## β-quartz SiO2, pressure: 6 GPa
r²SCAN+D3(BJ) results
remark: doubtful: it includes the strain energy of another functional's geometry
enthalpy relative to the I4/mmm structure: -163.3 meV/atom